Cd2Ge3O8 (C2/m) was studied in r2SCAN, where its net magnetic moment μ equals 0.00 μ_B/atom.
Within r2SCAN, SrZrSe3 (Pnma) is found to have a lattice contribution to the thermal conductivity at 300 K, maximized over direction (Boltzmann equation, r2SCAN functional) of 2.47 W/(m·K).
Within HSE06+D3, KSbS2 (C2/c) is found to have a cell volume per atom of 27.1 Å3/atom.
Zn2Si2As3P (C2) was studied in r2SCAN, where its net magnetic moment μ equals 0.00 μ_B/atom.
CsBeF3 (Pnma) was studied in HSE06+D3, where its E_form equals -3.31 eV per atom.
Zr3SnO8 (P1) was studied in r2SCAN, where its density ρ equals 6.07 g/cm³, its energy relative to competing phases equals 33 meV per atom and its cohesive energy of the solid equals 6.83 eV per atom.
Li3YIn4 (Im-3m) was studied in r2SCAN+rVV10, from the optical spectrum, where its free-carrier plasma frequency ω_p equals 4.01 eV.
Cu2InBSe4 (I-42m) was studied in r2SCAN, where its net magnetic moment μ equals 0.00 μ_B/atom.